tetragonal lanthanum nickel silver germanide (LaNiAgGe₂) [I4̄m2, #119] was studied in r2SCAN, where its reflectance (λ = 450 nm) equals 47 %, its reflectance (λ = 550 nm) equals 46 %, its reflectance (λ = 633 nm) equals 44 % and its reflectance (λ = 650 nm) equals 44 %.

Within r²SCAN shifted to the HSE06 gap, CaAl2As2O7 [R32] is found to have a static refractive index n(0) of 1.74, a high-frequency dielectric constant of 3.04, a 589 nm refractive index of 1.77, an optical birefringence (λ → ∞) of 0.090, a 589 nm birefringence of 0.099 and a V-number of 38.

triclinic V₄O₅F₇ [P1, #1] was studied in r²SCAN+U, where its AFM–PM transition temperature TN equals 46 K, its magnetic transition temperature from mean-field theory (MFT) equals 191 K, its ΘCW equals 125 K, its magnon bandwidth W equals 200 meV, its maximum magnon velocity equals 5.1 km/s and its lowest spin-wave speed c_min equals 1.5 km/s.

orthorhombic C₁₂H₂₃N₂P [Cmc2₁, #36] was studied in r²SCAN+rVV10, where its crystal density equals 1.14 g/cm^3.

hexagonal intermetallic La₃MgBi₅ [P6₃/mcm, #193] was studied in r²SCAN+rVV10, where its La 5d PDOS at EF (states/eV/La atom) equals 0.35, its La 4f PDOS at EF (states/eV/La atom) equals 0.13, its Bi 6s PDOS at EF (states/eV/Bi atom) equals 0.012 and its Bi 6p PDOS at EF (states/eV/Bi atom) equals 0.69.

Within r²SCAN+rVV10, orthorhombic TbDyS₂Cl₂ [Pmm2, #25] is found to have an E_form of -2.55 eV per atom.

tetragonal intermetallic Cr₂Ni₉Rh [P4/mmm, #123] was studied in r2SCAN, where its principal component of the electric field gradient at the chromium site equals 0.09 ×10²¹ V/m², its asymmetry parameter η of the Cr EFG tensor equals 0.00, its magnitude of the Cr quadrupole coupling constant equals 0.323 MHz, its highest nuclear quadrupole resonance frequency of chromium equals 0.161 MHz, its principal component of the electric field gradient at the rhodium site equals -0.79 ×10²¹ V/m² and its asymmetry parameter η of the Rh EFG tensor equals 0.00.

BaAu2As2 [C2/m] was studied in r2SCAN, where its unscreened Drude plasma energy equals 2.09 eV, its lowest of the three principal unscreened plasma energies equals 1.56 eV, its lowest plasmon frequency equals 12.60 eV, its absorptance averaged over the solar spectrum in the opaque limit equals 50 %, its visible light transmittance of a 10 nm film equals 29 % and its width of the energy range where the principal components of Re ε differ in sign equals 0.00 eV.

Within HSE06, orthorhombic K₂Ge₃As₃ [Pnnm, #58] is found to have a calculated direct gap Eg^dir of 1.84 eV and a calculated fundamental gap including spin–orbit effects of 1.80 eV.

Within r²SCAN+U, Sr8CoFe7O24 [Pm-3m] is found to have a Js of 0.79 T and a spin polarisation at the Fermi level of 92 %.

hexagonal W₃Se₄S₂ [P6̄m2, #187] was studied in r²SCAN+rVV10, where its average electron effective mass equals 0.43 m0.

monoclinic intermetallic Ba₄Ir₃Ag [Pm, #6] was studied in r2SCAN, where its mean Bader charge on barium atoms equals 1.15 e, its mean Bader charge on iridium atoms equals -1.29 e and its mean Bader charge on silver atoms equals -0.75 e.

Within r2SCAN, hexagonal intermetallic Zr₁₀Sn₃Bi₃ [P6̄2m, #189] is found to have an E_form of -0.53 eV per atom.

Within r2SCAN, monoclinic strontium ruthenium silicide (SrRuSi₂) [P2₁/m, #11] is found to have an elastic constant C44 of 63.8 GPa, an elastic constant C55 of 54.4 GPa, an elastic constant C66 of 68.2 GPa, an elastic constant C15 of -6.3 GPa, an elastic constant C25 of 14.7 GPa and an elastic constant C35 of -11.1 GPa.

Within r²SCAN shifted to the HSE06 gap, monoclinic lithium copper fluoride (LiCuF₃) [Cc, #9] is found to have a static refractive index n(0) of 1.54, a high-frequency dielectric constant of 2.37, a 589 nm refractive index of 1.56, an optical birefringence (λ → ∞) of 0.046, a 589 nm birefringence of 0.052 and a V-number of 30.

CaIr4As12 [Im-3] was studied in r2SCAN, where its ε2 at 0.5 eV excluding the intraband (Drude) term equals 33, its ε2 at 0.75 eV excluding the intraband (Drude) term equals 17, its ε2 at 1 eV excluding the intraband (Drude) term equals 4.1, its ε2 at 1.25 eV excluding the intraband (Drude) term equals 5.2, its ε2 at 1.5 eV excluding the intraband (Drude) term equals 3.2 and its ε2 at 2 eV excluding the intraband (Drude) term equals 6.1.